Simulation summary

With r²SCAN, we obtain for GeCu in P63/mmc a mass per unit volume of 7.425 g/cm3, an average nearest-neighbour interatomic distance of 2.472 Å, a unit-cell parameter a of 3.801 Å, a unit-cell edge length c of 4.868 Å and a mean Ge-site bond distance (CN = 6) of 2.509 Å.
With HSE, we obtain for LuSbO4 in I41/a a mass per unit volume of 8.230 g/cm3, an average nearest-neighbour interatomic distance of 1.955 Å, a unit-cell parameter a of 5.151 Å, a unit-cell edge length c of 10.97 Å and a mean Lu-site bond distance (CN = 8) of 2.324 Å.
With HSE, we obtain for cubic Li3TaSe4 in P-43m, No. 215 a mass per unit volume of 3.460 g/cm3, an average nearest-neighbour interatomic distance of 2.481 Å, a unit-cell parameter a of 6.287 Å and a mean Se-site bond distance (CN = 4) of 2.571 Å.
With r²SCAN, we obtain for hexagonal RuB in P63/mmc, No. 194 a mass per unit volume of 9.164 g/cm3, an average nearest-neighbour interatomic distance of 2.186 Å, a unit-cell parameter a of 2.855 Å, a unit-cell edge length c of 5.744 Å and a d_min(Ru–any atom) of 2.186 Å.
With r²SCAN, we obtain for CsRbSiH6 in F-43m a mass per unit volume of 2.888 g/cm3, an average nearest-neighbour interatomic distance of 1.914 Å, a unit-cell parameter a of 8.343 Å, a mean nearest-neighbour (NN) distance of cesium for a coordination number of 12 of 2.988 Å and a mean nearest-neighbour (NN) distance of rubidium for a coordination number of 12 of 2.988 Å.
Calculations on trigonal Ti3MoSi2 in P-3m1, No. 164 with r²SCAN yield a mass per unit volume of 5.543 g/cm3, an average nearest-neighbour interatomic distance of 2.580 Å, a unit-cell parameter a of 4.417 Å, a unit-cell edge length c of 5.244 Å and a mean Si-site bond distance (CN = 14) of 2.913 Å.
Calculations on orthorhombic MnSn2 in Pnnm, No. 58 with GGA-PBEsol (remark: not the ground state) yield a mass per unit volume of 7.543 g/cm3, an average nearest-neighbour interatomic distance of 2.675 Å, a unit-cell parameter a of 6.229 Å, a cell length b of 6.679 Å, a unit-cell edge length c of 3.094 Å and a mean Sn-site bond distance (CN = 3) of 2.682 Å.
Calculations on trigonal KGeP in P3m1, No. 156 with r²SCAN yield a mass per unit volume of 3.130 g/cm3, an average nearest-neighbour interatomic distance of 2.703 Å, a unit-cell parameter a of 3.751 Å, a unit-cell edge length c of 6.214 Å and a mean K-site bond distance (CN = 6) of 3.340 Å.